DFT results

compound	functional	remark	result
bismuth lanthanum tungsten tellurium oxide glass (La/(Bi+La+W+Te) = 0.3, W/(Bi+La+W+Te) = 0.19, Te/(Bi+La+W+Te) = 0.1)	r²SCAN+rVV10	a learned potential made the glass	mass density ρm 6.94 g/cm³
magnesium aluminum silicon oxide glass (Al/(Mg+Al+Si) = 0.34, Si/(Mg+Al+Si) = 0.14)	r2SCAN	a learned potential made the glass	formation energy per atom -2.955 eV atom⁻¹